- amorphous InGaZnO4 (cooled at 270 K/ps), Zn atom (bonded to 4 O at 1.91 to 2.08 Å), defect-free, quenched sample 5: HSE06 on r2SCAN geometries (remark: such values missed their lab check; a learned potential made the glass) quadrupole coupling C_Q of ⁶⁷Zn -18.5 MHz